Calculations on Ru [P6₃/mmc, hexagonal] (in shear on (11-20) along [0001], other stresses relaxed) with r2SCAN yield a lowest Christoffel eigenvalue ρv² over all propagation directions at 7% shear strain of 149.7 GPa and a lowest Christoffel eigenvalue ρv² over all propagation directions at 10.5% shear strain of 89.4 GPa.

Calculations on ZnSe [F4̄3m, cubic] (in tension along [111], other stresses relaxed) with r2SCAN yield a minimum eigenvalue of the acoustic tensor at 12.5% tensile strain of 12.8 GPa.

With r2SCAN, we obtain for TiAl [P4/mmm, tetragonal] (L10 structure, in uniaxial strain normal to (110), lateral lattice held) (remark: past the first instability in r2SCAN) a minimum eigenvalue of the acoustic tensor at 12% tensile strain of 17.3 GPa and a minimum eigenvalue of the acoustic tensor at 21% tensile strain of -5.7 GPa.

Calculations on SiC [P6₃mc, hexagonal] (6H polytype, in shear on (0001) along [2-1-10], other stresses relaxed) with r2SCAN yield a lowest Christoffel eigenvalue ρv² over all propagation directions at 28% shear strain of 35.7 GPa.

With r2SCAN, we obtain for InN [P6₃mc, hexagonal] (wurtzite structure, in tension along [2-1-10], other stresses relaxed) a minimum eigenvalue of the acoustic tensor at 17.5% tensile strain of 14.6 GPa.

Calculations on NbAl₃ [I4/mmm, tetragonal] (D022 structure, under a constant hydrostatic pressure of 8 GPa, in tension along [001], other stresses relaxed, stress and strain counted from the hydrostatic state) with r2SCAN (remark: past the first instability in r2SCAN) yield a minimum eigenvalue of the acoustic tensor at 20% tensile strain of 20.8 GPa and a minimum eigenvalue of the acoustic tensor at 22.5% tensile strain of 14.2 GPa.

Calculations on BAs [F-43m] (in shear on (110) along [001], other stresses relaxed) with r2SCAN yield a lowest Christoffel eigenvalue ρv² over all propagation directions at 21% shear strain of 58.8 GPa.

Calculations on TiN [Fm3̄m, cubic] (in shear on (111) along [11-2], other stresses relaxed) with r2SCAN yield a lowest Christoffel eigenvalue ρv² over all propagation directions at 14% shear strain of 127.4 GPa.

Calculations on TiAl₃ [I4/mmm, tetragonal] (D022 structure, in shear on (010) along [100], other stresses relaxed) with r2SCAN yield a lowest Christoffel eigenvalue ρv² over all propagation directions at 21% shear strain of 20.1 GPa.

Calculations on ScN [Fm3̄m, cubic] (in shear on (001) along [110], other stresses relaxed) with r2SCAN yield a lowest Christoffel eigenvalue ρv² over all propagation directions at 14% shear strain of 88.6 GPa and a lowest Christoffel eigenvalue ρv² over all propagation directions at 17.5% shear strain of 61.4 GPa.